First-principles data

Within vdW-DF2, $\mathrm{Nb_{Ti}}$ in ordered Hf$_{0.8}$Ti$_{0.2}$S$_{2}$ in P$\bar{3}$m1 (substitution level 1/4) (remark: doubtful: it includes the strain energy of another functional's geometry) is found to have a substitution energy E$_{sub}$ of 1.03 eV. Within GGA-PBEsol, Y$_{2}$Au$_{2}$Sn in P4$_{2}$/mnm is found to have a density of electronic states g(E) within roughly 0.4 eV on either side of the Fermi level of 0.464 states/eV per atom. Within WC, the (010) surface of V3Al in Cmmm (6.4 Å film) is found to have a density of electronic states g(E) within roughly 0.2 eV on either side of the Fermi level of 1.060 states/eV per atom. Within r²SCAN, $\mathrm{La_{Sr}}$ in Sr$_{2}$PdIn$_{2}$Sn$_{4}$ in I4/mmm (substitution level 1/8) is found to have a substitution energy E$_{sub}$ of -0.52 eV. Within HSE, the (110) surface of V2Sn in I4/mmm (11.4 Å film) (remark: doubtful: it includes the strain energy of another functional's geometry) is found to have a surface energy per unit area of 1.58 J m-2. Within HISS+SOC, the (10$\bar{1}$0) surface of InBiSe$_{2}$ in R$\bar{3}$m (3.7 Å thick) (remark: doubtful: it includes the strain energy of another functional's geometry) is found to have a surface energy per unit area of 0.37 J m-2. A sheet of Sb4STe5 in C2/m (1 layer) was studied in PBEsol+D3(BJ), where its ionization potential equals 4.72 eV. Within r²SCAN, the (1 1 0) surface of NiTaO$_{4}$ in I4$_{1}$md (7.0 Å thick) is found to have a surface energy per unit area of 1.11 J m-2.